hybrid DFT (HSE06) gives tetragonal ScZr2Al [P4/mmm] a bulk modulus of 90 GPa.

DFT (PBEsol) predicts that TiZr5 [C2/m] has a bulk modulus of 96 GPa.

PET-OMat-S (machine-learned potential) predicts that rhombohedral Zr2VIn3 [R-3m] has a bulk modulus of 84 GPa.

HSEsol predicts that cubic NbNiCuIn [F-43m] has a bulk modulus of 179 GPa.

DFT (PBEsol) predicts that rhombohedral Pb3MgS4 [R-3m] has a bulk modulus of 64 GPa.

PET-OMat-S (machine-learned potential) gives orthorhombic Sc6Ir3Ni2Pd [Cmmm] a bulk modulus of 128 GPa.

DFT (PBEsol) predicts that tetragonal Hf2RhAu3 [P4mm] has a bulk modulus of 186 GPa.

PET-MAD-S 1.6 (machine-learned potential) gives GaAl4As5 [I-4] a bulk modulus of 67 GPa.

SevenNet-l3i5 (machine-learned potential) gives tetragonal YMoGa [P4/nmm] (remark: doubtful: it relaxed to a cell whose proportions differ from the given one's by over 8%) a bulk modulus of 108 GPa.

DFT (PBEsol) predicts that GaAlBAs3 [C2221] has a bulk modulus of 87 GPa.

DFT (PBEsol) predicts that trigonal AlB3P2As2 [P3m1] has a bulk modulus of 116 GPa.

Stillinger-Weber (force field) gives trigonal ordered ZnS0.75Te0.25 [P3m1] a bulk modulus of 107 GPa.

DFT (PBEsol) predicts that orthorhombic Ga3AlP3N [Pmm2] has a bulk modulus of 100 GPa.

PET-OMat-S (machine-learned potential) predicts that monoclinic Ta2WNbC2 [Pm] has a bulk modulus of 247 GPa.

DFT (LDA) gives tetragonal PtNi2Ge3 [P4/mmm] a bulk modulus of 166 GPa.

MACE-MPA-0 (machine-learned potential) gives hexagonal VTiGe [P-62m] a bulk modulus of 156 GPa.

PET-MAD-S 1.6 (machine-learned potential) gives tetragonal Sr2La4Pd3Pt3 [I4/mmm] a bulk modulus of 62 GPa.

DFT (r2SCAN) gives rock-salt calcium telluride [Fm-3m] a bulk modulus of 40 GPa. Measurements on it find a bulk modulus of 42 GPa (NaCl type, mean cation polyhedral modulus, equals crystal's by symmetry).

DFT (PBEsol) predicts that tetragonal AgGa2SbSe2 [I-4m2] has a bulk modulus of 56 GPa.

DFT (PBEsol) predicts that thortveitite-type Sc2Ge2O7 [C2/m] has a bulk modulus of 149 GPa.

hybrid DFT (HSE06) predicts that tetragonal MgPt2In [I4/mmm] has a bulk modulus of 153 GPa.

DFT (PBEsol) predicts that Al5AsSb4 [R3m] has a bulk modulus of 56 GPa.

DFT (LDA) gives monoclinic ordered Bi2Te2Se0.5S0.5 [P2/m] a bulk modulus of 40 GPa.

DFT (PBEsol) predicts that monoclinic Mg4Pt3AuGa2 [C2] has a bulk modulus of 105 GPa.

MACE-MPA-0 (machine-learned potential) gives trigonal Na2Mg2Si2O7 [P-31m] a bulk modulus of 113 GPa.

DFT (PBEsol) predicts that ZrPdNiSn [F-43m] has a bulk modulus of 162 GPa.

PET-OMat-S (machine-learned potential) gives tetragonal ordered Hg0.25Cd0.25Zn0.5Te [P-4m2] a bulk modulus of 38 GPa.

SG4 gives tetragonal VSe4 [P4/mcc] a bulk modulus of 57 GPa.

DFT (PBEsol) gives tetragonal YGe2NbO8 [I-4m2] a bulk modulus of 192 GPa.

DFT (PBEsol) gives orthorhombic Pt2B [Pnnm] a bulk modulus of 254 GPa.

DFT (r2SCAN) predicts that tetragonal ScCuMnGe2 [I-4m2] has a bulk modulus of 101 GPa.

PET-OMAD-S (machine-learned potential) predicts that trigonal CsMgRhCl6 [P312] has a bulk modulus of 20 GPa.